Crystal, Symmetry, Functional, Modulus of elasticity in shear [GPa], Tensile modulus [GPa], Poisson's ratio ν, Density [g cm⁻³], Bulk modulus [GPa], A^U, observed
YCl3·6H2O, "P2/c, monoclinic", r²SCAN+rVV10, 11.4, 30.1, 0.32, 2.14, 27.2, 0.57, -
CeUSbN2, "I4mm, tetragonal", r²SCAN, 47.6, 120, 0.26, 9.04, 79.9, 1.3, -
(H3O)Br·H2O, "P21/c, monoclinic", r²SCAN+rVV10, 7.1, 18.7, 0.32, 2.29, 16.4, 0.61, "density 2.11 g/cm³ (solid, 258 K)"
SmPd2Ge2, "I4/mmm, tetragonal", r²SCAN, 43.7, 117, 0.34, 9.10, 121, 0.36, -
Zr3Mn2Ga, "P4/mmm, tetragonal", r²SCAN, 52.6, 133, 0.26, 6.65, 94.0, 0.59, -
Cu3CdFe4O12, "Im-3, cubic", r²SCAN+U, 86.7, 228, 0.31, 6.03, 204, 0.00, -
BaMgInGe2, I-4m2, r²SCAN, 26.0, 66.0, 0.27, 5.47, 47.7, 0.36, -
MgNi5Al4, "P4/mmm, tetragonal", r²SCAN, 68.0, 177, 0.30, 5.82, 149, 2.6, -